First-principles data

Calculations on SiN2O7 [P63/m] with r2SCAN yield a DOS within ~0.4 eV of E_F of 0.546 states/eV per atom.
Calculations on Mn3Co2Ni7 [Pmmm] (8 GPa) with r2SCAN yield a magnetization M of 1.5 Bohr magnetons per atom.
Experimentally, unstrained MnCo2Ge (Fm-3m) has an ordered moment of 3.61 μB (for Mn, spin moment, neutron scattering). Calculations on L21 MnCo2Ge (+0.8% (001) biaxial strain) with TASK yield a DOS within ~0.2 eV of E_F of 0.447 states/eV per atom, an average v_F of 4.552 10⁵ m/s, a degree of spin polarisation around E_F of 6.59 % and a largest single-site spin moment (m_max) of 3.552 Bohr magnetons.
Calculations on Nb2MoO8 [Cmm2] with GLLB-SC yield a hole conductivity effective mass (directional harmonic mean) of 2.697 m0.
Calculations on Mg2Sn2PAs3 [Pm] with MACE-MPA-0 (machine-learned potential) yield a polycrystalline transverse sound velocity of 1.878 km s⁻¹ and a θ_D from elastic constants of 208.3 K.
With SevenNet-0 (machine-learned potential), we obtain for Ir2Pd2CoNi3Si4 [Pmm2] a B_0 of 237 GPa.
With r2SCAN, we obtain for TaRuCu3Pt [R3m] a DOS within ~0.4 eV of E_F of 0.790 states/eV per atom.
With rev-vdW-DF2, we obtain for RuBi4Br2 [I4/m] (+1% (110) biaxial strain) (remark: doubtful: the cells may differ in a second way, such as a distortion that only some of them made, so their differences needn't come from the stated change) an electron effective mass m* of 0.52 m0.